First-principles data

- baddeleyite-type HfO2, zirconium dopant on a hafnium site, charge -1, spin 1/2, about C1 symmetry, nucleus: Hf with 7 O at 2.03 to 2.24 Å, 3.34 Å from the atom with the most spin: HSE06 hybrid DFT (remark: hardly checked against measurements for such a metal; the orbital term is left out, and may be large; the isotropic part lacks core polarization) isotropic hyperfine coupling constant of ¹⁷⁷Hf -8.16 MHz, ¹⁷⁷Hf dipolar HFC A_dip (A∥ = A_iso + 2A_dip) 1.33 MHz